C<sub>2</sub>Si<sub>3</sub> [Imma, orthorhombic], under an applied pressure of 1.5 GPa by r2SCAN (remark: doubtful) -> N(E) within ~0.2 eV of E<sub>F</sub> 0.172 states/eV per atom
InS<sub>2</sub> [P-3m1, trigonal] by LDA -> N(E) within ~0.2 eV of E<sub>F</sub> 0.642 states/eV per atom, mean carrier speed at the Fermi energy 5.651 10⁵ m/s
Ru4CuAl5 [P4/mmm] by PBEsol -> N(E) within ~0.2 eV of E<sub>F</sub> 0.613 states/eV per atom
ScPt<sub>2</sub>Cd [P4/mmm, tetragonal], lattice parameters set to ScPt<sub>2</sub>Zn values by vdW-DF-cx -> N(E) within ~0.2 eV of E<sub>F</sub> 0.266 states/eV per atom, mean carrier speed at the Fermi energy 7.616 10⁵ m/s
Mg2Ge2Se3Te3 [Cm], -2% biaxial strain in the (001) plane by r²SCAN+rVV10 -> N(E) within ~0.2 eV of E<sub>F</sub> 0.118 states/eV per atom, E<sub>strain</sub> 4.160 meV atom⁻¹, avg. in-plane stress (+ = tension) -1.290 GPa
Mn<sub>2</sub>NiIn<sub>3</sub> [P4/mmm, tetragonal] by r2SCAN -> N(E) within ~0.2 eV of E<sub>F</sub> 0.517 states/eV per atom, electron spin polarization in an energy window around E<sub>F</sub> -37.83 %, largest atomic spin magnetic moment 3.548 Bohr magnetons
UAl2 [Fd-3m], +2.4% uniaxial strain along [001], other dimensions held by r²SCAN+SOC -> N(E) within ~0.2 eV of E<sub>F</sub> 1.310 states/eV per atom, largest atomic spin magnetic moment 2.354 Bohr magnetons, max. abs. orbital moment on a single atom 1.835 Bohr magnetons
Tl<sub>2</sub>AlF<sub>6</sub> [C2/m, monoclinic] by r2SCAN -> N(E) within ~0.2 eV of E<sub>F</sub> 0.388 states/eV per atom